## O vacancy near the interface of amorphous Al2O3 on the (001) surface of bixbyite In2O3, interface 1, depth 3.0 Å into a-Al2O3, 3 aluminum neighbors
HSE results
remark: one site in one model; shallow levels aren't counted; a lower structure may be missing
stable charge across the gap of bixbyite In2O3: 2 e